Calculated properties

HSE06 hybrid DFT gives a neutral Tb antisite on the Ru site in cubic TbRuGa3 (Pm-3m) (30 atoms per supercell) a net spin magnetisation per cell of 43.14 μ_B and a maximum spin magnetic moment on a single atom of 6.212 μ_B.

r2SCAN meta-GGA predicts that a neutral Sn-site vacancy (4-fold site) in monoclinic MgZnSnO4 (Cm) (28 atoms per supercell) has a net spin magnetisation per cell of 4 μ_B and a maximum spin magnetic moment on a single atom of 0.626 μ_B.

GGA-PBEsol gives Pt at the Rh position in rhombohedral RhBO3 (R-3c) (1 in every 8 substituted) a net spin magnetisation per cell of 0.929 μ_B and a maximum spin magnetic moment on a single atom of 0.307 μ_B.

r2SCAN meta-GGA gives a neutral U-site vacancy in α-UO3 (P-3m1) (36 atoms per supercell) a net spin magnetisation per cell of 5.999 μ_B and a maximum spin magnetic moment on a single atom of 0.614 μ_B.

HSE06 hybrid DFT predicts that Fe at the Mn position in tetragonal Cu4MnTe4 (I-42m) (1 in every 4 substituted) has a net spin magnetisation per cell of 13.95 μ_B and a maximum spin magnetic moment on a single atom of 4.318 μ_B.

r2SCAN meta-GGA predicts that Si at the N position (site 2 of 3) in monoclinic Al4N3P (Pm) (1 in every 12 substituted) has a net spin magnetisation per cell of 1 μ_B and a maximum spin magnetic moment on a single atom of 0.202 μ_B.

r2SCAN meta-GGA predicts that a neutral In-site vacancy (site 1 of 8) in a sheet of In8TeS2Se5 (32 atoms per supercell) (remark: doubtful) has a net spin magnetisation per cell of 0.333 μ_B and a maximum spin magnetic moment on a single atom of 0.041 μ_B.

r2SCAN+rVV10 predicts that Sn at the P position (site 4 of 4) in monoclinic InAl2BP4 (Pm) (1 in every 16 substituted) (remark: doubtful) has a net spin magnetisation per cell of 0.497 μ_B and a maximum spin magnetic moment on a single atom of 0.078 μ_B.

r2SCAN+D3(BJ) predicts that vanadium at the Zr position (site 3 of 3) in monoclinic HfZr3S6Se2 (P2/m) (1 in every 6 substituted) has a net spin magnetisation per cell of 1 μ_B and a maximum spin magnetic moment on a single atom of 1.317 μ_B.

optB88-vdW gives a neutral vanadium antisite on the Ta site in monoclinic VTaO4 (P2/c) (24 atoms per supercell) a net spin magnetisation per cell of 8 μ_B and a maximum spin magnetic moment on a single atom of 1.681 μ_B.

PBEsol+SOC gives W at the Lu position in zircon-type LuVO4 (I41/amd) (25% W substitution) a net spin magnetisation per cell of 1 μ_B, a maximum spin magnetic moment on a single atom of 1.325 μ_B and a largest magnitude of the atomic orbital moment μL of 0.107 μ_B.

r2SCAN+rVV10 gives a neutral Cs-site vacancy in monoclinic CsKIn2I4 (P2/m) (32 atoms per supercell) a net spin magnetisation per cell of 1 μ_B and a maximum spin magnetic moment on a single atom of 0.355 μ_B.

r2SCAN meta-GGA predicts that a neutral Sc-site vacancy (site 2 of 4) in orthorhombic YScN2 (Pmm2) (32 atoms per supercell) (remark: doubtful: the moment doesn't fit the electron count, so bands are partly filled on this k-mesh) has a net spin magnetisation per cell of 2.132 μ_B and a maximum spin magnetic moment on a single atom of 0.318 μ_B.

PBEsol+U predicts that Au at the Si position (site 2 of 2) in alpha-SrSiO3 (1 in every 6 substituted) has a net spin magnetisation per cell of 1 μ_B and a maximum spin magnetic moment on a single atom of 0.329 μ_B.

DFT-LDA predicts that a neutral Cs vacancy in Cs2TlCl5 (I4mm) (32-atom cell) has a net spin magnetisation per cell of 0.935 μ_B and a maximum spin magnetic moment on a single atom of 0.068 μ_B.

GGA-PBEsol gives Mn substituting for Zn in MgCdZn2O4 (Amm2) (1 in 8) a net spin magnetisation per cell of 4.927 μ_B and a maximum spin magnetic moment on a single atom of 4.182 μ_B.